Simulation summary

[rev-vdW-DF2] MoI4 adsorbed on Si-terminated Mo3Si(110) precovered with 17.7 Mo per nm², 1.35 nm² cell (remark: this method missed its lab check on clean surfaces; an adsorbed state may be short-lived; it may split as it lands): adsorption energy (negative if bound) = -7.34 eV
[harmonic transition-state theory on rev-vdW-DF2] dissociation of adsorbed O2 into 2 adsorbed O on Ir(111) precovered with 1.9 hexafluoroacetylacetonate per nm², 1.61 nm² cell, hfac: hexafluoroacetylacetonate (remark: this method missed its lab check on clean surfaces' barriers): log10 of the forward rate constant in s⁻¹ (200 °C) = 12.6, log10 of the forward rate constant in s⁻¹ (300 °C) = 12.7, log10 of the forward rate constant in s⁻¹ (400 °C) = 12.8, log10 of the backward rate constant in s⁻¹ (300 °C, per site at unit coverages) = -7.2
[transition-state theory on r²SCAN+rVV10] silicon-rich amorphous SiN:H network in which H makes up 13% of the atoms (Si52N56H16 cell), one Ar atom, at one cell's bottleneck, in a ring of 6 Si and 4 N atoms, centred 1.83 Å from the nearest atom of the undisturbed glass, closest contact Ar to N 2.42 Å (remark: not checked against measurements; the glass is a bond-switching model; uncertain by an order of magnitude or more; a real film may be far more permeable): log10 of the permeability in mol/(m s Pa) (that cell's, dilute gas, 25 °C) = -98.6, log10 of the permeability in mol/(m s Pa) (that cell's, dilute gas, 200 °C) = -67.4, log10 of the permeability in mol/(m s Pa) (that cell's, dilute gas, 400 °C) = -51.6
[r²SCAN-D4/SMD//B3LYP-D4] the aqueous cleavage of the Sn-O bond of Sn(OH)3-OSn(OH)3 (a cluster model of SnO2) by HF2⁻, no further explicit waters, etchant at 1 mol/L, a path on which the metal first binds the new group (remark: this method missed its lab check; includes the metal's uptake of water; the metal may hold too few waters; with so few waters the separated reactants lie too high, so the etchant seems too reactive; forms with a further bridge, which can be much lower, were left out): Gibbs energy of the third intermediate relative to the separated reactants (with the bond whole and a new group other than water on the metal, 25 °C) = -103.4 kJ/mol, Gibbs energy of the fourth transition state relative to the separated reactants (Sn-O breaks, 25 °C) = -61.3 kJ/mol
[r²SCAN+rVV10//rev-vdW-DF2] elementary step Co(CH2CCH2)(CO)2* + * → Co(CH2CCH2)(CO)* + CO* on Co(0001) (remark: the same calculation in rev-vdW-DF2 missed its lab check; its magnetic state may differ from rev-vdW-DF2's; the saddle has no imaginary mode on a rigid slab; an earlier saddle may be higher): activation barrier from the adsorbed reactant = 0.06 eV
[RPBE on r²SCAN+rVV10 geometries] short-circuited RuO2(100)/Hf0.5Zr0.5O2(001)/RuO2(100) capacitor with a polar Pca2_1 film and O-terminated electrodes, 8 cation planes thick, ordered alloy, rutile RuO2 strained to fit the film, abrupt single-domain model, polarization counted from cubic fluorite, with 1/2 H added for each outermost cation at its top interface, polarized away from the top interface (remark: not checked against measurements; sensitive to spin; sensitive to spin in the reference capacitor; the reference film became distorted at an interface): shift of the top interface's electron barrier from the stoichiometric interface's = -0.56 eV
[r2SCAN] Mn occupying Si sites at the coincidence-lattice interface of tetragonal WSi2(110) against Ti-terminated TiN(111), substituting on the most open Si site, one solute atom per 0.71 nm², matched at 4:9 surface cells, rotated by 0.2°, TiN strained by 1.2% and 0.4% (remark: not checked against measurements; an idealized interface, with no sites tried inside the TiN): segregation energy from a substitutional site in bulk WSi2 (negative if bound) = -0.16 eV
[HISS] Cl occupying the oxygen site in amorphous 3:1:1 In-Ga-Zn oxide, O site, first coordination shell in the undefected structure: 3 In at 2.06, 2.06, 2.17 Å (remark: a learned potential made the glass; not checked against measurements; one site in one model): reaction energy of filling the O vacancy (negative if favourable) (from ½Cl2, charge 0 when empty and +1 when filled, Fermi level at the conduction band minimum) = -1.96 eV
[HSE06] cassiterite (tin(IV) oxide), substitutional Ni impurity at the Sn site (NiSn), charge -1, spin 3/2, about D2h symmetry, nucleus: O with 1 Ni at 2.03 Å and 2 Sn at 2.03 to 2.04 Å, 2.03 Å from the atom with the most spin, mean of 4 alike (remark: the ground state is unsure): principal ¹⁷O hyperfine value (smallest in size) = -13.3 MHz, principal ¹⁷O hyperfine value (middle in size) = -15.9 MHz, principal ¹⁷O hyperfine value (largest in size) = -31.9 MHz, core-polarization part of the isotropic ¹⁷O hyperfine coupling = 5.20 MHz
[HSE06 on r²SCAN geometries] amorphous In-Ga-Zn-O (In:Ga:Zn = 4:1:1), O atom (bonded to 3 In at 2.06 to 2.11 Å), quenched, defect-free, sample ID 5 (remark: such values missed their lab check; a learned potential made the glass): quadrupole coupling C_Q of ¹⁷O = 5.71 MHz
[HSE06] alpha-Al2O3 (R-3c), Cl on O's site next to Zr on Al's site, in its lowest form at each charge (remark: not checked against measurements): relaxation volume (charge +1, Fermi level at the valence band top) = 22.3 Å³, relaxation volume (charge +1, Fermi level at the conduction band bottom) = 30.5 Å³
[r²SCAN+rVV10] CH4 adsorbed on bare GaP(110), coverage 0.80 per nm², intact: net Bader charge on the adsorbate = -0.01 e, vacuum level shift on adsorption = -0.16 eV